Calculated properties

formula  space group  case  method  remark  conduction-band effective mass [m_e]
Mg2TiSnO6 (magnesium titanium tin oxide)  R3, no. 146  -  DFT-PBEsol  -  0.79
low-temperature lithium orthoarsenate  -  -  r2SCAN+D4  -  0.60
GeZn2O3  Cm, no. 8  -  RPBE  -  0.43
ZnPbSeTe  P3m1, no. 156  in the unit cell of PbCdSeTe  r2SCAN+rVV10  doubtful  0.20